Computed values

Q: What does hybrid DFT (HSE06) give for the (112) surface of Cu4TiTe4 in I-42m (ending in Cu over 2 Cu, Cu and 4 Te, from the bulk band edges)?
A: The ionization potential is 5.55 eV.

Q: What does r2SCAN+rVV10 with HSE06 band edges give for a vacancy on the H sublattice in Dy(H2PO2)3 in C2/m, #12 (8j site at (0.24, 0.19, 0.87), in equilibrium with the host's decomposition products) (remark: By its imaginary polar vibration the perfect crystal would distort at 0 K, and these numbers are for the undistorted form)?
A: The formation energy with Fermi level at valence band top (charge +1) is -1.42 eV, the formation energy with Fermi level at valence band top (charge 0) is 1.40 eV and the formation energy with Fermi level at valence band top (charge -1) is 5.28 eV.

Task: estimate the hybrid DFT (HSE06) result for a F–Mn defect pair (F(i)–Mn(Ga)) in wurtzite GaN (remark: Mn_Ga–F_i can rearrange into a lower defect).
Answer: transition level above valence band (-1/-2) 2.99 eV and transition level below conduction band (-1/-2) 0.21 eV

Task: estimate the r2SCAN with HSE06 band edges result for F on O's site in RbGaCr2O8 in C2/m (site 4i at 0.32 0 0.88, in equilibrium with the phases into which the crystal would decompose) (remark: further charges may be stable).
Answer: formation energy with Fermi level at valence band top (charge +1) -1.22 eV and formation energy with Fermi level at valence band top (charge 0) 1.05 eV

Q: What does DFT (r2SCAN) give for the (10-11) facet of LaNi4B in P6/mmm, #191 (top layer half a plane of La, then Ni)?
A: The work function is 3.37 eV.

Q: What does hybrid DFT (HSE06) give for a vacancy on the Si sublattice in SrAg2SiS4 in I222, #23?
A: The transition level above valence band (0/-2) is 0.42 eV, the transition level below conduction band (0/-2) is 1.29 eV, the transition level above valence band (-2/-4) is 1.11 eV and the transition level below conduction band (-2/-4) is 0.59 eV.

Task: estimate the r2SCAN with HSE06 band edges result for the H interstitial in DyPS4 in I41/acd, #142.
Answer: zero phonon line (hole capture at charge -1) 1.94 eV, relaxation energy (hole capture at charge -1) 1.16 eV, emission peak if radiative (hole capture at charge -1) 0.78 eV and emission width at 300 K (hole capture at charge -1) 0.61 eV

Q: What does r2SCAN+U give for the (111) surface of SrW2O6 in C2/m (ending in 2 O over W, from the bulk band edges)?
A: The electron affinity is 3.24 eV.

Task: estimate the r2SCAN+U result for the (10-11) surface of NiF3 in R-3 (ending in half a plane of Ni over F) (remark: The electron affinity lies outside the usual range, so it may be wrong).
Answer: surface energy 0.85 J/m2

Task: estimate the hybrid DFT (HSE06) result for Au on the K site in KAuSe in Cmcm, #63.
Answer: transition level above valence band (0/-2) 2.40 eV and transition level below conduction band (0/-2) 0.34 eV

Task: estimate the hybrid DFT (HSE06) result for an O–O defect pair (O(i)–O(i)) in diamond-cubic Ge.
Answer: net spin moment (charge 0) 0 μB

Task: estimate the DFT (r2SCAN) result for the (010) facet of La4Ga2O9 cuspidine (top layer 2 Ga, then 2 O, half a plane of O, 2 O and 2 La, from the bulk band edges).
Answer: ionization potential 6.01 eV

Q: What does r2SCAN with HSE06 band edges give for a P atom occupying a Si lattice site in Cu2ZnSiTeS3 in Cm, #8?
A: The emission width at 300 K (electron capture at charge +1) is 0.38 eV.

Q: What does DFT (r2SCAN) give for the (001) facet of Sr2Ag3Au in Cm, #8 (top layer SrAu, then Ag and, on the other side, top layer SrAg, then Ag)?
A: The mean surface energy is 0.61 J/m² and the mean tensile surface stress averaged over directions is 0.1 N/m.

Task: estimate the r2SCAN+rVV10 with HSE06 band edges result for a F atom occupying a S lattice site in KNdS2 in R-3m, #166 (Δμ at the growth limit of lowest defect ΔHf).
Answer: formation energy with Fermi level in mid gap -0.39 eV

Task: estimate the r2SCAN+rVV10 with HSE06 band edges result for a P atom occupying a Se lattice site in La10Se19 in P42/n, #86 (Wyckoff site 8g, x = 0.07, y = 0.61, z = 0.75, growth conditions minimizing the defect's E_form) (remark: further charges may be stable).
Answer: formation energy with Fermi level in mid gap 0.17 eV

Q: What does r2SCAN with HSE06 band edges give for a N atom occupying an O lattice site in ordered Sn0.875Ge0.125O2 in Immm, #71 (Wyckoff position 8l (0, 0.19, 0.38)) (remark: further charges may be stable)?
A: The zero phonon line (hole capture at charge -1) is 2.54 eV, the relaxation energy (hole capture at charge -1) is 1.02 eV, the mean phonon energy (hole capture at charge -1) is 57 meV, the lower bound on the Huang Rhys factor (hole capture at charge -1) is 18.0, the classical barrier to nonradiative capture (hole capture at charge -1) is 0.57 eV and the emission peak if radiative (hole capture at charge -1) is 1.52 eV.

Task: estimate the hybrid DFT (HSE06) result for the (010) facet of CaAl2O4 in P21/m, #11 (top layer CaAl2O4, then CaAl2O4, from the bulk band edges).
Answer: ionization potential 6.31 eV

Q: What does hybrid DFT (HSE06) give for the (110) facet of Pb2Ti4O9F2 in C2/m, #12 (top layer Pb, then O, from the bulk band edges)?
A: The ionization potential is 7.11 eV.

Task: estimate the DFT (r2SCAN) result for the (110) facet of YPd3S4 in Pm-3n, #223 (top layer half a plane of PdS2, then Pd).
Answer: work function 5.33 eV

Q: What does DFT (r2SCAN) give for a random substitutional alloy of Mo0.125Al0.875N in P63mc, #186?
A: The mean sizes of spin moments in atomic spheres (Mo) is 0.31 μB.

Q: What does r2SCAN+rVV10 give for the (0001) facet of ordered WSe0.5S1.5 in P-6m2, #187 (top layer S, then W, S, S, W, S and S, from the bulk band edges)?
A: The electron affinity is 4.18 eV.

Q: What does DFT (r2SCAN) give for the (0001) facet of BaNiCo3O8 in R-3m, #166 (top layer half a plane of Ba, then 4 O)?
A: The outer atoms move out from slab middle (Ba) is -0.38 Å.

Q: What does r2SCAN+rVV10 give for a neutral Ta vacancy in TaPNCl7 in P21/c (Ta-rich)?
A: The formation energy is 10.28 eV.